Simulation summary

Formula	Symmetry	Case	Functional	Remark	Surface energy [J/m2]
(100)-oriented orthorhombic KP surface	P2$_1$2$_1$2$_1$, no. 19	slab thickness = 12.0 Å	HISS	doubtful: it includes the strain energy of another functional's geometry	0.52
(100)-oriented orthorhombic NbIr surface	Pmma, no. 51	slab thickness = 20.5 Å	rev-vdW-DF2	doubtful: it includes the strain energy of another functional's geometry	2.53
(10$\bar{1}$0)-oriented hexagonal WB$_4$ surface	P6$_3$/mmc, no. 194	slab thickness = 10.2 Å	MS-PBEl	doubtful: it includes the strain energy of another functional's geometry	2.92
(100)-oriented orthorhombic Ag$_2$GeSTe$_2$ surface	Cmc2$_1$, no. 36	slab thickness = 6.5 Å	PBEsol	-	0.19
(010)-oriented monoclinic BaPt$_2$GeBi surface	P2$_1$/m, no. 11	slab thickness = 9.3 Å	r2SCAN+SOC	doubtful: it includes the strain energy of another functional's geometry	0.63
MnFeCoNi	I-4m2	(100) surface, 3.5 Å film	MEAM (force field)	-	1.94
MgTi2C	R3m	(11-20) surface, 6.1 Å film	r2SCAN	-	2.13
(110)-oriented tetragonal TiMoC surface	I4$_1$md, no. 109	slab thickness = 4.5 Å	BEEF-vdW	doubtful: it includes the strain energy of another functional's geometry	2.73